monoclinic HfO₂ in P2₁/c, No. 14, Sr(Hf)–Nb(Hf) complex, charge -2, spin 1/2, about C1 symmetry, nucleus: Nb with 7 O at 1.93 to 2.32 Å, part of the defect and with the most spin / PBEsol on HSE06 geometries (remark: not checked against measurements) / ⁹³Nb quadrupolar coupling constant (CQ) -95.9 MHz